First-principles data

According to r²SCAN+rVV10, a full inhibitor layer of 1-hexyne (bound by BuCCH + OH* → C6H9* + H2O) on amorphous HfO2 surface with an OH density of 6.7 nm⁻² (1.19 nm² supercell, coverage of 5.0 molecules/nm²) (remark: one patch of a glass that a learned potential made; the full layer is unfavourable at 200 °C and 100 Pa) has an average length of the C–Hf bonds anchoring the molecules to the surface of 2.44 Å, a mean qB of the largest adsorbed fragment of each molecule of -0.65 e and a change in the cell's dipole moment from the uninhibited surface (positive if its positive end points outward) of 0.36 e Å.